Calculated properties

- 2D NbOI2 (monolayer, NbOI2 prototype), at -1% biaxial strain, uniform polarization reversal at fixed lattice, s is the path length over all atoms: r2SCAN+rVV10 (remark: not checked against measurements) ΔE(s = 0.05 Å) 0.7 meV per 8-atom cell, ΔE(s = 0.1 Å) 0.7 meV per 8-atom cell, ΔE(s = 0.16 Å) 0.1 meV per 8-atom cell, ΔE(s = 0.2 Å) 0.7 meV per 8-atom cell, ΔE(s = 0.24 Å) 0.6 meV per 8-atom cell